DFT results

At the HSE06 on r2SCAN geometries level, an O atom (neighbours Ga at 1.87 Å (which has 4 O), Zn at 1.99 Å (5 O), In at 2.13 Å (4 O); 5.29 Å from the defect) at an O vacancy (charge +1; the missing O was bonded to 2 Ga and 1 Zn; nearest metals Zn at 2.0 Å, Ga at 2.3 Å, Ga at 2.4 Å, Ga at 3.0 Å and In at 3.4 Å) in a-InGaZnO (In:Ga:Zn = 1:3:2) (remark: not checked against measurements; a learned potential made the glass; this form is never the stable one in HSE06) shows a ¹⁷O isotropic hyperfine coupling constant of -102 MHz, a ¹⁷O hyperfine principal value (smallest in magnitude) of -83.0 MHz, a ¹⁷O HFC tensor principal value of intermediate magnitude of -83.0 MHz and a ¹⁷O hyperfine coupling A<sub>zz</sub> (largest-magnitude principal value) of -140 MHz.
According to ωB97M-V//ωB97X-D3(BJ), the reactant complex of the gas-phase insertion ZrCl4 + SiCl2 → Zr(SiCl3)Cl3 (singlet) (remark: not checked against measurements) has an enthalpy change from the free reactants at 298 K of -68.4 kJ/mol.
At the r2SCAN + T-matrix and Boltzmann transport level, Se on the C site in 4H-silicon carbide (4H polytype, hexagonal C site, neutral charge state, defect concentration 1 × 10²⁰ cm⁻³, orientationally averaged) (remark: this method missed its lab check) shows a phononic thermal conductivity k<sub>ph</sub> at 200 K of 277 W/mK, a phononic thermal conductivity k<sub>ph</sub> at 400 K of 124 W/mK and a phononic thermal conductivity k<sub>ph</sub> at 600 K of 85.7 W/mK.
According to r2SCAN+rVV10, an isolated Rh adatom at an W-alloyed A-type step edge on Rh(111) (W in alternate edge sites) (remark: this method missed its lab check on barriers; the slab's magnetism may be an artefact; the added element's arrangement is assumed) has an upper-terrace surface diffusion activation energy, hop mechanism of 0.241 eV, a diffusion barrier for hopping along the lower step edge of 1.160 eV, a step-descent barrier by hopping, from the upper step edge of 0.408 eV, a saddle-point energy for hopping down the step relative to the terrace-diffusion saddle point of -0.614 eV, a step-edge exchange barrier for downward transport, referenced to the adatom at the upper edge of 0.321 eV and a step-edge (Ehrlich–Schwoebel) barrier for interlayer exchange, descent saddle minus terrace saddle of -0.701 eV.
At the LDA + Kubo-Greenwood on PBEsol geometries level, randomly placed Al atoms on Nb sites in Al3Nb in I4/mmm (D022 structure, 3.1 per 100 lattice sites, or 12% of the Nb sites, atoms at rest, averaged over directions) (remark: not checked against measurements; may be somewhat high, as the method gives the perfect crystal a resistivity too; the host has few or slow carriers, so it may be off severalfold) shows a residual resistivity ρ<sub>0</sub> of 282 μΩ-cm and a specific residual resistivity of the defects ρ<sub>0</sub>/c of 90 μΩ cm per % of sites.
According to B2GP-PLYP-D3(BJ)//ωB97X-D3(BJ), gaseous RuCl3 (name: ruthenium trichloride) (remark: not checked against measurements) has a vertical ionization potential of 9.52 eV, an adiabatic ionization energy of 9.30 eV, an electron affinity (vertical) of 2.94 eV, an adiabatic electron affinity E<sub>ea</sub> of 3.66 eV and an anion vertical detachment energy of 4.19 eV.
According to rev-vdW-DF2, the surface reaction TiCl<sub>4</sub>* + H* → TiCl<sub>3</sub>* + HCl* on the Si-terminated (111) surface of C54 TiSi<sub>2</sub> (remark: this method missed its lab check) has a transition-state energy relative to the separately adsorbed reactants of 1.26 eV.
At the transition-state theory on HSE06-D3(BJ)//r2SCAN+rVV10 level, the etch step (*O)3Si(OH) + HF(g) → (*O)3SiF + H2O(g) (HF replacing OH) on α-quartz SiO2(10-10) with 7.6 vicinal silanols per nm² (computational cell spanning 1.31 nm² in the surface plane) (remark: r2SCAN+rVV10 missed its lab check on barriers) shows a base-10 logarithm of the reaction rate in s⁻¹ per unoccupied site, starting from the gaseous reactant at 1 Torr and 25 °C of -9.3, a base-10 logarithm of the reaction rate in s⁻¹ per unoccupied site, starting from the gaseous reactant at 1 Torr and 250 °C of -4.4, a base-10 logarithm of the reaction rate in s⁻¹ per unoccupied site, starting from the gaseous reactant at 1 Torr and 600 °C of -1.8, a log10 of the rate constant in s⁻¹ for reaction from the adsorbed state at 25 °C of -9.2, a log10 of the rate constant in s⁻¹ for reaction from the adsorbed state at 250 °C of 0.1 and a log10 of the rate constant in s⁻¹ for reaction from the adsorbed state at 600 °C of 5.0.
According to DFT (r2SCAN), the C54 TiSi2(001) / fcc Rh(111) junction (listed from the bottom up, matched at 1:3 surface cells, strained by up to 1.3%, close-packed rows parallel, with a the shortest axis and c the longest) (remark: this method missed its lab check; an idealized interface; it has moments that may be an artifact) has a work of adhesion between TiSi<sub>2</sub> (bottom) and Rh (top) of 5.09 J/m2.
According to r2SCAN-D4//PBE0-D3(BJ), the gas-phase reaction Al(OiPr)3 → AlH(OiPr)2 + Me2CO (remark: not checked against measurements; the saddle lies below the separated products) has a one-step activation enthalpy at 298 K of 129.9 kJ/mol.
According to DFT (r2SCAN), C replacing Si at the (114)[1-10] STGB in C11b WSi<sub>2</sub> (Si-site substitution, d = 1.1 Å from the GB plane, GB area per solute 0.82 nm²) (remark: not checked against measurements; the solute relaxes over 1 Å off that site) has an energy of the segregated solute minus that of the solute on a substitutional site in bulk WSi<sub>2</sub> of -1.05 eV.
At the transition-state theory on PBEsol with r2SCAN+rVV10's prefactor level, Ir/Ir(111), single adatom at a B-type step with alternating Ir and Sn edge atoms (remark: the same calculation in r2SCAN+rVV10 missed its lab check on barriers; the adatom is metastable, as it's lower once it enters or rearranges the surface; the added element's arrangement is assumed; the prefactor is assumed, and may be tenfold off) shows a frequency per pathway of exchange descent at the step edge at 25 °C of 1.3e+07 s⁻¹, a frequency per pathway of exchange descent at the step edge at 100 °C of 1.4e+08 s⁻¹, a frequency per pathway of exchange descent at the step edge at 250 °C of 2.2e+09 s⁻¹ and a frequency per pathway of exchange descent at the step edge at 400 °C of 1e+10 s⁻¹.
At the harmonic transition-state theory on RPBE//rev-vdW-DF2 level, the reaction CoCl<sub>2</sub>* + Si* → CoCl* + SiCl* on the Co(0001) surface (remark: the saddle is only one stage's, and another may be higher; DFT didn't follow the whole path) shows a log10(k<sub>f</sub>/s⁻¹) at 200 °C, per site at unit coverages of 11.5, a log10(k<sub>f</sub>/s⁻¹) at 300 °C, per site at unit coverages of 11.8, a log10(k<sub>f</sub>/s⁻¹) at 400 °C, per site at unit coverages of 12.0 and a log10 k<sub>b</sub> (s⁻¹ per site, unit coverages) at 300 °C of 6.9.
At the r2SCAN-D4//PBE0-D3(BJ) level, the gas-phase reaction TiCp2Cl2 + HF → TiCp2FCl + HCl (remark: not checked against measurements) shows a heat of reaction at 298 K (ΔH, negative if exothermic) of -19.7 kJ/mol.
According to r2SCAN+rVV10//rev-vdW-DF2, the surface reaction NH<sub>3</sub>_ads → NH<sub>2</sub>_ads + H_ads on Mo(110) with 8.0 × 10¹⁴ cm⁻² of preadsorbed O (1.12 nm² of surface per periodic cell) (remark: the same calculation in rev-vdW-DF2 missed its lab check on clean surfaces' barriers) has an energy barrier for the surface reaction from the adsorbed initial state of 0.98 eV, a reverse reaction barrier with respect to separately adsorbed products of 1.39 eV and a change in apparent activation energy relative to the clean surface, both measured from the gas phase of 0.17 eV.
At the r2SCAN+rVV10 level, polar orthorhombic Hf<sub>0.5</sub>Zr<sub>0.5</sub>O<sub>2</sub> (space group Pca2_1) with 6.25% of the cations replaced by Sc and 6.25% by Ta (stress-free boundary conditions, one quasirandom Hf<sub>14</sub>Zr<sub>14</sub>Sc<sub>2</sub>Ta<sub>2</sub>O<sub>64</sub> simulation cell, whole-cell polarization switching that swaps polar and spacer layers) (remark: another path to the same state is lower) shows a transition-state volume per cation of 35.41 Å3 and a calculated bandgap (at the transition state) of 4.62 eV.
According to DFT (r2SCAN), the Σ3 (112)[1-10] symmetric tilt grain boundary in rock-salt ZrN has a minimum N-N distance of 2.61 Å, a nearest-neighbor N-Zr distance (shortest) of 2.15 Å and a minimum Zr-Zr distance of 2.74 Å.
At the ωB97M-V//ωB97X-D3(BJ) level, the gas-phase addition of H<sub>2</sub>O to MoO<sub>2</sub>F<sub>2</sub> to form MoO(OH)<sub>2</sub>F<sub>2</sub> shows a κ<sub>Eck</sub> at 100 °C for the highest-lying TS of 5.3, a κ<sub>Eck</sub> at 200 °C for the highest-lying TS of 2.6, a κ<sub>Eck</sub> at 300 °C for the highest-lying TS of 1.9 and a κ<sub>Eck</sub> at 400 °C for the highest-lying TS of 1.6.
At the RPBE level, S substituting for Al at the Σ11 (113)[1-10] symmetric tilt grain boundary in L12 Al3Sc (GB solute coverage = 0.9 atoms nm⁻²) (remark: not checked against measurements) shows a segregation energy at the most favorable site relative to the corresponding bulk Al<sub>3</sub>Sc site, negative if segregating of -0.86 eV.
According to ωB97M-V//PBE0-D3(BJ), the gas-phase reaction cyclo[C(CH3)CH2CH2CH2CH2CH] → cyclo[C(CH3)CH2CH2CH2CHCH] + H (remark: not checked against measurements) has a ΔH<sub>rxn</sub> at 298 K of 347.6 kJ/mol.
At the r2SCAN+rVV10 level, planar-constrained hexagonal h-GaN with 25% of the cations replaced by Ca and 25% by Zr (fully relaxed, single Ga<sub>24</sub>Ca<sub>12</sub>Zr<sub>12</sub>N<sub>48</sub> SQS) shows an average AIM (Bader) charge of Ga of 1.62 e, an average AIM (Bader) charge of Ca of 1.44 e, an average AIM (Bader) charge of Zr of 2.30 e and an average AIM (Bader) charge of N of -1.74 e.
According to rev-vdW-DF2//r2SCAN+rVV10, OH adsorbed on Si0.5Ge0.5(100), with OH on each dimer's Si and H on its Ge, on alternate sides of the row (molecularly adsorbed at 0.82 per nm²) (remark: not checked against measurements; one random arrangement of the alloy; a bond of the surface opens) has a ΔE<sub>ads</sub> (negative means binding) of -3.20 eV.
At the transition-state theory on ωB97M-V//r2SCAN+rVV10 level, the reaction BuPO3H2 → PC4H10O3* + H* (BuPO3H2 = butylphosphonic acid) on AlN(0001) fully covered by NH<sub>2</sub> and NH<sub>3</sub> in a 3:1 ratio, one per top Al site (lateral cell area 1.00 nm², under 10 Pa of gas) (remark: r2SCAN+rVV10 missed its lab check on sticking probabilities; no saddle was found; the polar slab has an unscreened field) shows a log10(r<sub>fwd</sub> / s⁻¹) per site at 250 °C, reverse reaction neglected of 4.3.
According to ωB97M-V//ωB97X-D3(BJ), the SiHFBr⁺ + F dissociation pathway of isolated SiHF<sub>2</sub>Br⁺ (remark: not checked against measurements) has a 0 K dissociation energy of 3.50 eV.